Calculations on (100) cleavage with Ge replacing Si atoms at the fracture plane in elemental silicon in Fd$\bar{3}$m (1.69 Ge per nm² or 1 per 4 primitive cells of the plane, neutral cell, cut between atomic planes 1.36 Å apart) with r²SCAN+rVV10 on r²SCAN geometries (remark: not checked against measurements) yield a change in the relaxed work of separation per Ge atom (its segregation energy from the crystal to the new surface, negative if it embrittles) of -0.34 eV, a relative change in the relaxed work of separation (from the pure crystal's) of -2.9 % and a relaxed work of separation (both faces together) of 3.11 J/m².